formula	space group	theory	result
orthorhombic Nb	Fddd	r2SCAN	d<sub>NN</sub>(Nb–Nb) 2.74 Å
Pr2MgPtO6	P21/c	r2SCAN	closest Pt–O contact distance 2.02 Å; closest Mg–O contact distance 2.04 Å; closest Pr–O contact distance 2.39 Å
tetragonal InAu<sub>2</sub>CaBa	I-4m2	r2SCAN	d<sub>NN</sub>(Au–Au) 2.81 Å; closest Au–In contact distance 2.98 Å; closest Ca–Au contact distance 2.98 Å; closest Ba–Au contact distance 3.56 Å
orthorhombic Nb<sub>4</sub>LiO<sub>6</sub>	Pmmm	r2SCAN	closest Li–O contact distance 1.99 Å; closest Nb–O contact distance 2.01 Å
hexagonal Au<sub>3</sub>Mg<sub>2</sub>Y<sub>3</sub>	P6<sub>3</sub>/mcm	r2SCAN	d<sub>NN</sub>(Mg–Mg) 2.89 Å; closest Y–Au contact distance 2.93 Å
orthorhombic GaIr<sub>5</sub>	Cmmm	r2SCAN	d<sub>NN</sub>(Ir–Ir) 2.66 Å; closest Ir–Ga contact distance 2.71 Å
ThI2Br2	C2/m	r2SCAN+rVV10	closest Th–Br contact distance 2.71 Å; closest Th–I contact distance 3.18 Å
monoclinic PtCo	Cm	r2SCAN	closest Co–Pt contact distance 2.56 Å; d<sub>NN</sub>(Co–Co) 2.59 Å
tetragonal Sn<sub>12</sub>ScCa<sub>3</sub>	P4/mmm	r2SCAN	closest Sc–Sn contact distance 3.23 Å; d<sub>NN</sub>(Sn–Sn) 3.23 Å; closest Ca–Sn contact distance 3.33 Å
tetragonal CoFeTi<sub>2</sub>	P4/mmm	r2SCAN	closest Ti–Co contact distance 2.58 Å; closest Ti–Fe contact distance 2.58 Å
icosahedral boron arsenide (B<sub>6</sub>As)	-	r2SCAN	d<sub>NN</sub>(B–B) 1.73 Å; closest B–As contact distance 2.00 Å
tetragonal AlGa<sub>2</sub>AgBa	I-4m2	r2SCAN	closest Ag–Ga contact distance 2.69 Å; closest Ga–Al contact distance 2.69 Å; d<sub>NN</sub>(Ga–Ga) 2.69 Å; closest Ba–Ga contact distance 3.46 Å